Task: estimate the r2SCAN meta-GGA result for AlPd2Pt2 (C2/m) (in the unit cell of Ni2Pt2Al).
Answer: density of states within about 0.2 eV of the Fermi energy 0.680 states/eV per atom

Q: What does HISS give for LiNiP (P4/nmm)?
A: The density of states within about 0.2 eV of the Fermi energy is 0.465 states/eV per atom.

Q: What does r2SCAN meta-GGA give for A15 Nb3Pt (Pm-3n)?
A: The density of states within about 0.2 eV of the Fermi energy is 1.264 states/eV per atom.

Q: What does HISS give for Hg4SSe2Te (P2/m) (remark: doubtful)?
A: The density of states within about 0.2 eV of the Fermi energy is 0.352 states/eV per atom.